Calculated properties

compound; symmetry; case; method; remark; result
gas-phase ion-pair formation e⁻ + Si(tBu)F2 → SiF2⁻ + tBu⁺ + e⁻; -; -; PBE0-D3(BJ)//ωB97X-D3(BJ); not checked against measurements; thermochemical threshold at 0 K 7.76 eV
a 5-layer stack of WS2 in AbA CaC AcA CbC BcB stacking; -; sites lettered from the bottom, anions in capitals; rev-vdW-DF2 with spin-orbit coupling; not checked against measurements; "VBM at Γ relative to the vacuum level above -5.394 eV; fraction of the VBM state localized on layer 1 from the bottom 4 %; fraction of the VBM state localized on layer 2 from the bottom 18 %; fraction of the VBM state localized on layer 3 from the bottom 33 %; fraction of the VBM state localized on layer 4 from the bottom 35 %; fraction of the VBM state localized on layer 5 from the bottom 9 %"
Al(N(CH3)2)2Cl adsorbed on Al-terminated θ-CuAl2(001); -; -; rev-vdW-DF2; this method missed its lab check on binding energies; "ΔG_ads (harmonic approximation, 200 °C, 10 Pa) -1.20 eV; ΔG_ads (harmonic approximation, 300 °C, 10 Pa) -0.88 eV; ΔG_ads (harmonic approximation, 400 °C, 10 Pa) -0.56 eV"
HCl adsorbed on bare GaSb(110); -; coverage 0.63 per nm², intact; r²SCAN+rVV10; this method missed its lab check; ΔE_ads (negative means binding) -0.46 eV
cleavage of the Y(SH)–SH bond in gas-phase Y(SH)2; -; -; CCSD(T)//ωB97X-D3(BJ); not checked against measurements; bond dissociation energy D_0 3.48 eV
NH2 on the (111) surface of rhodium precovered with 3.0 CH2CHCH2 species per nm²; -; cell cross-section 1.01 nm^2; RPBE//rev-vdW-DF2; the same calculation in rev-vdW-DF2 missed its lab check on clean surfaces; "ΔE_form (ref. NH3(g) and H2(g)) 0.50 eV; change in adsorbate binding energy from the clean surface (positive = weakened, negative = strengthened) 0.42 eV"
non-crystalline In-Zn oxide of metal composition In:Zn = 1:2; -; "In atom (bonded to 6 O; 3.82 Å from the defect) at interstitial H (charge -1; as a hydroxyl; nearest metals Zn at 2.4 Å, Zn at 2.5 Å, In at 2.6 Å, In at 2.6 Å and In at 2.8 Å)"; r²SCAN; "not checked against measurements; a learned potential made the glass; it may ionize in a larger cell; metals trap two of the electrons, and in HSE06 such forms are almost never as stable as charge +1; includes a lasting rearrangement of the glass; without the cell's charged background, about 0.2 eV higher per unit of positive charge; with the core hole its sign may differ"; "initial-state In 1s binding energy relative to the average for indium in the defect-free film -0.46 eV; initial-state chemical shift of the In 1s XPS binding energy from the same atom's defect-free value -0.16 eV"
β-phase Si3N4 (0001) surface with areal densities of 6.0 NH2/nm² and 6.0 NH/nm²; -; band of the antisymmetric N-H stretch of weakly hydrogen-bonded NH2 bonded to Si (one mode per cell) at the reacting site before the step N-H* + SiH2I2 → N-SiH2I* + HI, supercell cross-section 1.5 nm²; rev-vdW-DF2; such values missed their lab check in r2SCAN+rVV10; harmonic frequency ω 3492 cm^-1
gaseous PPh3; -; -; PBE0-D3(BJ); -; "permanent dipole moment 1.46 D; HOMO energy level -6.18 eV; calculated HOMO-LUMO energy gap 5.42 eV; zero-point vibrational energy 722.3 kJ/mol; standard molar entropy at 298 K 516 J/(mol K); harmonic wavenumber of the strongest infrared band 720 cm^-1"
copper; Fm-3m; Al-Mn complex formed by replacing two Cu atoms with one Al and one Mn, separated by 2.65 Å, their lattice sites by 2.53 Å, 4 host atoms adjacent to both, 108-site supercell; RPBE on rescaled r²SCAN geometries; the same calculation in r2SCAN missed its lab check on indium's pairs in Cu and Ag; binding energy Eb (positive values indicate an attractive interaction) -0.043 eV
clean Mo(110); -; "reaction MoO2Cl2 → MoOCl2* + O* at a full inhibitor layer of pyrrole (bound by pyrrole → C4H4N* + ½ H2; 4.6 per nm²), A = 1.54 nm², P = 10 Pa"; transition-state theory on r²SCAN+rVV10; "not checked against measurements; from a constrained structure, not a true saddle; includes a rearrangement of the surface; the adsorbed precursor is ionized, so this holds only at about one per cell; the inhibitors move aside, over an unknown barrier; the product can fall back, so it assumes a further step that takes 1 s; the top may be a constrained point on the way into the layer; with estimated vibrations"; "log10 of the site-normalized net reaction rate in s⁻¹ at 250 °C, with competing channels neglected 2.9; log10 of the site-normalized net reaction rate in s⁻¹ at 400 °C, with competing channels neglected -0.6; log10 of the site-normalized net reaction rate in s⁻¹ at 550 °C, with competing channels neglected -3.0"
two-atom system of uncharged Mg and I in free space; -; lowest state found, φ defined by V(r) = (Z_1Z_2e²/4πε_0r)φ(r); scalar-relativistic r²SCAN; not checked against measurements; "screening function of the repulsive pair potential at 1.1 Å 0.00899; screening function of the repulsive pair potential at 1.2 Å 0.00676; screening function of the repulsive pair potential at 1.3 Å 0.00512; screening function of the repulsive pair potential at 1.4 Å 0.00386; screening function of the repulsive pair potential at 1.5 Å 0.00285; screening function of the repulsive pair potential at 1.6 Å 0.00202"